First-principles data

crystal	space group	system	theory	remark	E_vac − E_F [eV]
MnRhSb	No. 216	(110) surface, 8.5 Å film	HSE06 hybrid DFT	-	4.39
Fe7Pt6	No. 166	(10-11) surface, 8.1 Å film	r2SCAN meta-GGA	-	4.75
RuGeSi	No. 129	(001) surface, 10.7 Å film	HISS+SOC	doubtful	4.79
MgTiN2	R-3m	(10-10) surface, 4.3 Å film	DFT-LDA	-	4.06
Hf5C4N	No. 12	(110) surface, 12.3 Å film	HSE06 hybrid DFT	-	3.53
BaCoSi	No. 129	(100) surface, 3.9 Å film	DFT (PBEsol)	-	3.29
TiPdNiAl	No. 216	(110) surface, 8.5 Å film	DFT (PBEsol)	-	4.30
YPdAuIn	No. 216	(110) surface, 4.8 Å film	vdW-DF3-opt2	-	3.88
Sr2CuFeO3S	No. 129	(100) surface, 3.8 Å film	HSE06 hybrid DFT	-	3.02
RhCoNiAl3	P3m1	(11-20) surface, 8.2 Å film	DFT (PBEsol)	-	4.94
Hf2RuSi2	No. 12	(010) surface, 4.0 Å film	DFT (PBEsol)	-	4.44
Pd5Ag4Zn	No. 123	(110) surface, 6.0 Å film	HSE06 hybrid DFT	-	4.72
Zr2TiCu	No. 123	(110) surface, 6.5 Å film	MS-PBEl	-	3.69
Ca6IrAg5	Cmmm	(100) surface, 7.6 Å film	r²SCAN+D3(BJ)-ATM	-	2.90
TiNiCu2	-	(001) surface slab, about 10 Å thick ({001} on the underlying tetragonal axes), with Al for the outermost Cu	DFT (PBEsol)	-	3.36
Ti8Ta	No. 139	(110) surface, 12.2 Å film	r2SCAN meta-GGA	-	4.13
BaSr2Cu	No. 166	(11-20) surface, 6.5 Å film	MS1	-	2.48
MgSc4Ag	-	(101) surface slab, about 13 Å thick	OFR2	-	3.16
Y3PTe2	-	(10-10) surface slab, about 11 Å thick (on the ordered crystal's own axes)	HSE06 hybrid DFT	-	3.41
Hf3RhCo2Al3	-	(10-10) surface slab, about 12 Å thick (on the ordered crystal's own axes), with Nb for the outermost Hf	DFT (PBEsol)	-	4.32
MgRhCuSn	No. 216	(110) surface, 11.1 Å film	HSE06 hybrid DFT	-	4.19
HfZr4C4N	No. 139	(110) surface, 9.3 Å film	r²SCAN+D3(BJ)+SOC	-	3.48
Mn2AuN	No. 166	(11-20) surface, 4.3 Å film	HSE06 hybrid DFT	doubtful	4.01
Pt3Ni	No. 166	(11-20) surface, 8.2 Å film	DFT (PBEsol)	-	5.28